Computed values

Ag1 Cu1 In4 [I422], neutral V$_{\mathrm{In}}$ defect, supercell size: 24 atoms, reference: pure elements | SevenNet-l3i5 (machine-learned potential) | defect formation enthalpy ΔH$_f$: 0.41 eV
delta′-dititanium nitride [I4$_1$/amd], neutral V$_{\mathrm{N}}$ defect, in the titanium-rich limit, using a cell of 30 atoms | SevenNet-0 (machine-learned potential) | defect formation enthalpy ΔH$_f$: 0.30 eV
B1 zinc monoxide, neutral V$_{\mathrm{O}}$ defect, in the zinc-rich limit, using a cell of 32 atoms | PBEsol (remark: doubtful) | defect formation enthalpy ΔH$_f$: 1.40 eV
C1 Ge4 Si3 [P3m1], neutral Ge$_{\mathrm{Si}}$ defect (site 3 of 3), supercell size: 32 atoms, reference: pure elements | PBE | defect formation enthalpy ΔH$_f$: 0.05 eV
Al4 Cu1 Ti1 [I-4m2], neutral V$_{\mathrm{Cu}}$ defect, supercell size: 24 atoms, reference: pure elements | LDA | defect formation enthalpy ΔH$_f$: 1.13 eV
ordered W$_{0.25}$Mo$_{0.75}$S$_{1.75}$Se$_{0.25}$ [P3m1], neutral S$_{\mathrm{W}}$ defect, supercell size: 48 atoms, reference: pure elements | optB88-vdW (remark: doubtful: it includes the strain energy of another functional's geometry) | defect formation enthalpy ΔH$_f$: 5.91 eV
zinc-blende AlP [F-43m], neutral P-on-Al antisite, 54-atom cell, P-rich | PBE+D3(BJ) (remark: doubtful: it includes the strain energy of another functional's geometry) | defect formation enthalpy ΔH$_f$: 1.70 eV
ordered Mg$_{0.5}$Zn$_{0.5}$SnO$_3$ [R3], neutral V$_{\mathrm{O}}$ defect (site 1 of 2), supercell size: 40 atoms, reference: pure elements | PBEsol | defect formation enthalpy ΔH$_f$: 3.86 eV
ordered TaAs$_{0.5}$P$_{0.5}$ [Imm2], neutral V$_{\mathrm{Ta}}$ defect (next to 4 As and 2 P), supercell size: 36 atoms, reference: pure elements | PBE | defect formation enthalpy ΔH$_f$: 3.41 eV
ordered AlSe$_{0.5}$S$_{0.5}$ [P-6m2], neutral S$_{\mathrm{Al}}$ defect (next to 1 Al and 3 Se), supercell size: 72 atoms, reference: pure elements | PBE+D3(BJ) | defect formation enthalpy ΔH$_f$: 2.13 eV
rock-salt ScN [Fm-3m], neutral N vacancy, 54-atom cell, Sc-rich | optB88-vdW (remark: doubtful: it includes the strain energy of another functional's geometry) | defect formation enthalpy ΔH$_f$: -0.63 eV
monoclinic gallium sesquiselenide, neutral V$_{\mathrm{Se}}$ defect (site 2 of 3), in the gallium-rich limit, using a cell of 30 atoms | PBEsol | defect formation enthalpy ΔH$_f$: 0.44 eV
Au2O3 [Fdd2], neutral O vacancy (2-fold site), 30-atom cell, Au-rich | PET-OMAD-S+D3(BJ) (machine-learned potential) | defect formation enthalpy ΔH$_f$: 0.99 eV
C6 Si5 Sn1 [Cm], neutral V$_{\mathrm{C}}$ defect (site 1 of 6), supercell size: 36 atoms, reference: pure elements | revPBE (remark: doubtful: it includes the strain energy of another functional's geometry) | defect formation enthalpy ΔH$_f$: 1.22 eV
Al6C3N2 [R-3m], neutral N-on-Al antisite (next to 1 C and 3 N), 33-atom cell, from the pure elements | PET-OMat-S (machine-learned potential) | defect formation enthalpy ΔH$_f$: 5.02 eV
ZnWO4 [P2/c], neutral W interstitial, 24-atom cell, from the pure elements | PBE (remark: doubtful: it includes the strain energy of another functional's geometry) | defect formation enthalpy ΔH$_f$: 4.44 eV
ordered W$_{0.5}$Mo$_{0.5}$S$_2$ [P-6m2], neutral V$_{\mathrm{S}}$ defect (next to 3 W), +2.25% biaxial (0001) strain, 24-atom supercell, elemental reference states | PBE+D3(BJ) | defect formation enthalpy ΔH$_f$: 3.78 eV
Mg1 S6 Zn5 [Cm], neutral V$_{\mathrm{S}}$ defect (site 1 of 6), supercell size: 36 atoms, reference: pure elements | PET-OMat-S+D3(BJ) (machine-learned potential) | defect formation enthalpy ΔH$_f$: 3.94 eV
Bi1 Mg14 Si1 [Amm2], neutral V$_{\mathrm{Mg}}$ defect (site 6 of 7), supercell size: 32 atoms, reference: pure elements | r2SCAN (remark: doubtful: it includes the strain energy of another functional's geometry) | defect formation enthalpy ΔH$_f$: 0.25 eV
SnSi6Ge7 [Cm], neutral Ge vacancy (site 7 of 7), 42-atom cell, from the pure elements | PBE | defect formation enthalpy ΔH$_f$: 2.57 eV
tantalum disulphide, neutral S$_{\mathrm{Ta}}$ defect in a sheet, in the sulfur-rich limit, using a cell of 36 atoms | LDA (remark: doubtful: it includes the strain energy of another functional's geometry) | defect formation enthalpy ΔH$_f$: 0.49 eV
Sn4S5Se3 [Pm], neutral Se vacancy (site 1 of 3), 24-atom cell, from the pure elements | PBEsol+D3(BJ) (remark: doubtful: it includes the strain energy of another functional's geometry) | defect formation enthalpy ΔH$_f$: 1.69 eV
Ni1 Si2 Ti1 [P4/mmm], neutral V$_{\mathrm{Ni}}$ defect, supercell size: 32 atoms, reference: pure elements | PBEsol | defect formation enthalpy ΔH$_f$: 1.13 eV
V1 Zn3 [Pm-3m], neutral Vac$_{\mathrm{Zn}}$ defect, in the vanadium-rich limit, using a cell of 32 atoms | PBEsol | defect formation enthalpy ΔH$_f$: 2.05 eV